First-principles data

HSE06 ΔSCF on r²SCAN geometries run on amorphous InGaZnO4 of low density (5.24 g/cm³), defect-free, quenched sample 7 (remark: such values missed their lab check; a learned potential made the glass) finished: change in the mean binding-energy difference O 1s less In 3d (relative to crystalline In2O3) = 0.28 eV, change in the mean binding-energy difference O 1s less Ga 2p (relative to crystalline β-Ga2O3) = -0.13 eV, change in the mean binding-energy difference O 1s less Zn 2p (relative to crystalline ZnO) = -0.10 eV